{"compound": "BaBeF4", "space_group": "Pnma", "method": "r²SCAN", "Be–F nearest-neighbor distance [Å]": 1.53, "Ba–F nearest-neighbor distance [Å]": 2.68}
{"compound": "La6RuAu2", "space_group": "P2_1/c", "method": "r²SCAN", "volume [Å^3/atom]": 32.3}
{"compound": "FeVO3", "space_group": "P2_1/c", "method": "r²SCAN+U", "electron effective mass mn* (density of states) [m_e]": 11, "conduction band effective density of states Nc at 300 K [per cm³]": 8.9e+20, "gap to the next-higher conduction band in the same spin channel [eV]": 0.00, "hole effective mass mh* [m_e]": 27, "valence band DOS mass [m_e]": 13, "NV (300 K) [per cm³]": 1.2e+21}
{"compound": "Ni3AsP", "space_group": "P2_1/c", "method": "r²SCAN", "volume [Å^3/atom]": 12.6}